First-principles data

crystal, space group, case, method, result
trigonal Ti3CN2(10-10) slab, #164, 7.8 Å film, LDA, density of states within about 0.2 eV of the Fermi level 0.404 states/eV per atom
Heusler LiAg2Sn, #225, -, optB86b-vdW, density of states within about 0.2 eV of the Fermi level 0.226 states/eV per atom; mean Fermi velocity 12.23 10⁵ m/s